{"formula": "the reaction Ru(C6H6)(chd)* → Ru(cyclo[CH2CHCHCHCHCH])(C6H6)* + H* on Ru(10-15) precovered with 5.9 NH per nm²", "case": "1.69 nm² cell, chd: 1,3-cyclohexadiene", "xc": "harmonic transition-state theory on optB88-vdW//rev-vdW-DF2", "remark": "the same calculation in rev-vdW-DF2 missed its lab check on clean surfaces' barriers; the barrier may be far too high, as the path may not begin at the reactant's lowest pose; the layer rearranges into a higher form than its reference, and a lower one may exist; the search may have missed a lower arrangement of the layer; DFT didn't follow the whole path; may be too fast, as any rise to the separated fragments isn't counted", "common logarithm of the reaction probability per surface collision from the gas phase at 300 °C, layer blocking not included": 0.0}